We ran PBEsol on HSE06 geometries on the mean line of the regular Ga atoms inside the amorphous InGaZn4O7 in a stack of non-crystalline Al2O3 layer over a non-crystalline InGaZn4O7 underlayer (remark: one small model of the interface) and found that its standard deviation over atoms of the initial-state Ga 2p shift is 0.23 eV.
When the mean line of the regular Ga atoms inside the β-Ga2O3 in a stack of a-SiO2 on (010)-oriented β-Ga2O3 is calculated with PBEsol on HSE06 geometries (remark: one small model of the interface), the standard deviation over atoms of the initial-state Ga 2p shift is 0.16 eV.